SevenNet-l3i5 (machine-learned potential) predicts that cubic double perovskite Rb₂AgSbBr₆ has a ΔE_f of -1.1 eV per atom.
DFT-r2SCAN predicts that NaLaTi₂O₆ (sodium lanthanum titanate) [I4̄2m] has a ΔE_f of -3.4 eV per atom.
WC gives Fe₃PdNi₂ [C2/m] (+2% biaxial strain in the (001) plane, other dimensions held) a calculated electronic band gap of 0.0 eV.
DFT-PBE predicts that GeSi₃O₈ [Imm2] has a volume per atom of 8 A^3/atom.